First-principles data

| crystal | functional | result |
|---|---|---|
| Si-doped Co Σ11(113) GB (tight substitutional site) | r2SCAN (VASP, cutoff ev: 450, mesh ang: 32) | energy of segregation per defect 0.19 eV |
| Σ13(510) GB in Mo with O_i (site 1) + O_i (site 2) | LDA (VASP, on a learned potential's structure) | energy of segregation per defect -2.35 eV |
| a (20-21) grain boundary in Ru with S in hole 1 and O for its roomy atom | HSE06 (our DFT code, on a learned potential's structure, coarse mesh) | energy of segregation per defect -1.55 eV; GB energy -1.03 J m⁻² |
| 4-fold supercell of a Σ3(111) cobalt boundary whose tight-site atom is replaced by C | r2SCAN | energy of segregation per defect 1.02 eV; GB energy 0.92 J m⁻²; grain boundary excess volume 0.526 Å |
| Σ3(112) CSL boundary in Mo hosting carbon in interstitial void no. 1 | r2SCAN | energy of segregation per defect -1.54 eV; GB energy -1.35 J m⁻²; grain boundary excess volume 0.482 Å; specific GB resistivity γ 1.048 fΩ m² |
| Σ5(310) GB of Mo with the loose-site Mo atom replaced by S | r2SCAN (VASP, on a learned potential's structure, coarse mesh) | energy of segregation per defect -2.46 eV |
| a Σ7(123) grain boundary in Mo with its tight atom taken out, in a 2-fold cell | HSE06 (our DFT code, on a learned potential's structure, coarse mesh) | energy of segregation per defect -1.81 eV; GB energy 3.008 J m⁻² |
| Ru (11-22) grain boundary with O at interstitial site 1 | PET-MAD (a learned potential) | energy of segregation per defect -0.51 eV; grain boundary excess volume 0.309 Å |